Calculated properties

Q: What does r2SCAN+rVV10 give for a-Zn0.36Sn0.3Ga0.29In0.05O1.47 (remark: a learned potential made the glass)?
A: The mean Born charge (Ga) is 3.00 e, the mean Born charge (In) is 3.26 e, the mean Born charge (O) is -2.05 e, the mean Born charge (Sn) is 3.96 e and the mean Born charge (Zn) is 2.17 e.

Task: estimate the r2SCAN+rVV10 result for amorphous hafnium zirconium oxynitride (Hf0.87Zr0.13O1.825N0.117) (remark: a learned potential made the glass).
Answer: mean Born charge (Hf) 4.98 e, mean Born charge (N) -3.08 e, mean Born charge (O) -2.55 e and mean Born charge (Zr) 5.14 e

Task: estimate the r2SCAN+rVV10 result for a-Zr0.41Ti0.25La0.23Sr0.11O1.78 (remark: a learned potential made the glass).
Answer: mean Born charge (La) 4.27 e, mean Born charge (O) -2.50 e, mean Born charge (Sr) 2.62 e, mean Born charge (Ti) 4.45 e and mean Born charge (Zr) 5.07 e

Task: estimate the r2SCAN+rVV10 result for a-Al0.38Hf0.32Sc0.16Ta0.14O1.8 (remark: a learned potential made the glass).
Answer: mean Born charge (Al) 3.01 e, mean Born charge (Hf) 4.85 e, mean Born charge (O) -2.27 e, mean Born charge (Sc) 3.83 e and mean Born charge (Ta) 5.57 e

Q: What does r2SCAN+rVV10 give for a-Hf0.62Al0.38O1.81 (remark: a learned potential made the glass)?
A: The mean Born charge (Al) is 2.96 e, the mean Born charge (Hf) is 4.86 e and the mean Born charge (O) is -2.29 e.

Q: What does r2SCAN+rVV10 give for a-Al0.52Hf0.24Zr0.16Ti0.08O1.74 (remark: a learned potential made the glass)?
A: The mean Born charge (Al) is 2.95 e, the mean Born charge (Hf) is 4.78 e, the mean Born charge (O) is -2.19 e, the mean Born charge (Ti) is 4.46 e and the mean Born charge (Zr) is 4.83 e.

Q: What does r2SCAN+rVV10 give for a-Al0.71Ti0.29O1.65 (remark: a learned potential made the glass)?
A: The mean Born charge (Al) is 2.99 e, the mean Born charge (O) is -2.06 e and the mean Born charge (Ti) is 4.39 e.

Q: What does r2SCAN+rVV10 give for amorphous Zr83W17 oxide (remark: a learned potential made the glass)?
A: The mean Born charge (O) is -2.50 e, the mean Born charge (W) is 6.11 e and the mean Born charge (Zr) is 5.28 e.

Task: estimate the r2SCAN+rVV10 result for amorphous silicon boron lanthanum oxynitride (Si0.68B0.17La0.15O0.566N0.849) (remark: a learned potential made the glass).
Answer: mean Born charge (B) 2.00 e, mean Born charge (La) 4.02 e, mean Born charge (N) -2.35 e, mean Born charge (O) -2.01 e and mean Born charge (Si) 3.24 e

Q: What does r2SCAN+rVV10 give for amorphous hafnium aluminum oxynitride (Hf0.51Al0.49O1.411N0.23) (remark: a learned potential made the glass)?
A: The mean Born charge (Al) is 2.96 e, the mean Born charge (Hf) is 4.70 e, the mean Born charge (N) is -2.76 e and the mean Born charge (O) is -2.28 e.

Q: What does r2SCAN+rVV10 give for amorphous Si89Al11 oxide (remark: a learned potential made the glass)?
A: The mean Born charge (Al) is 2.59 e, the mean Born charge (O) is -1.61 e and the mean Born charge (Si) is 3.20 e.

Task: estimate the r2SCAN+rVV10 result for amorphous zirconium aluminum silicon hafnium oxynitride (Zr0.52Al0.24Si0.19Hf0.05O1.02N0.574) (remark: a learned potential made the glass).
Answer: mean Born charge (Al) 2.95 e, mean Born charge (Hf) 4.95 e, mean Born charge (N) -2.87 e, mean Born charge (O) -2.42 e, mean Born charge (Si) 3.39 e and mean Born charge (Zr) 4.82 e

Task: estimate the r2SCAN+rVV10 result for amorphous Zn72Al28 oxide (remark: a learned potential made the glass).
Answer: mean Born charge (Al) 2.67 e, mean Born charge (O) -1.95 e and mean Born charge (Zn) 2.04 e

Q: What does r2SCAN+rVV10 give for amorphous tin gallium indium oxide (Ga/(Sn+Ga+In) = 0.17, In/(Sn+Ga+In) = 0.1) (remark: a learned potential made the glass)?
A: The mean Born charge (Ga) is 3.12 e, the mean Born charge (In) is 3.37 e, the mean Born charge (O) is -2.06 e and the mean Born charge (Sn) is 4.06 e.

Task: estimate the r2SCAN+rVV10 result for a-Si0.76B0.24Ox (remark: a learned potential made the glass).
Answer: mean Born charge (B) 2.24 e, mean Born charge (O) -1.60 e and mean Born charge (Si) 3.23 e

Task: estimate the r2SCAN+rVV10 result for amorphous Ge29In14Se40Te17 (remark: a learned potential made the glass).
Answer: mean Born charge (Ge) 2.17 e, mean Born charge (In) 3.08 e, mean Born charge (Se) -2.07 e and mean Born charge (Te) -1.40 e